Calculated properties

With DFT-PBEsol, we obtain for the yttrium tungsten oxide Y6WO12 (R-3) (-1% strain applied along the [0001] axis) an E_strain of 1.000 meV per atom and a uniaxial stress σ (positive in tension) of -2.252 GPa.

With rev-vdW-DF2, we obtain for the titanium tin platinum selenide TiSn2Pt2Se10 (P3m1) (+2.4% strain applied along the [1-100] axis) an E_strain of 4.012 meV per atom and a uniaxial stress σ (positive in tension) of 2.366 GPa.

Calculations on Ca2Cu2ZnO2S2 (I4/mmm) ((100) biaxial strain, ε = -3%) with SevenNet-l3i5+D3(BJ) (machine-learned potential) yield an E_strain of 15.38 meV per atom and an average in-plane stress (tensile positive) of -6.178 GPa.

Calculations on In2Al4As5Bi (P3m1) (-2.25% biaxial strain in the (0001) plane) with OFR2 yield an E_strain of 12.32 meV per atom and an average in-plane stress (tensile positive) of -3.233 GPa.

Calculations on UNi5 (F-43m) (+3% biaxial strain in the (001) plane) with DFT-PBEsol yield an E_strain of 18.41 meV per atom and an average in-plane stress (tensile positive) of 7.625 GPa.

With DFT-r2SCAN, we obtain for stannite-type Cu2HgGeS4 (under uniaxial strain of +2% in the [100] direction, other dimensions fixed) an E_strain of 2.498 meV per atom and a uniaxial stress σ (positive in tension) of 1.988 GPa.

Calculations on the potassium rubidium uranium oxide KRbU2O6 (Fm-3m) (+2% strain applied along the [111] axis) with MACE-MPA-0 (machine-learned potential) yield an E_strain of 2.647 meV per atom and a uniaxial stress σ (positive in tension) of 2.598 GPa.

Calculations on HgAsSb (P3m1) ((0001) biaxial strain, ε = +2%) with DFT-HSE06 (remark: doubtful) yield an E_strain of 3.045 meV per atom.